SCAN+rVV10 gives SrLi2AsP (I4mm) an energy of formation of -1.0 eV/atom. RPA@PBEsol predicts that FeMn (Pm-3m) (remark: doubtful: it includes the strain energy of another functional's geometry) has an energy of formation of 0.1 eV/atom.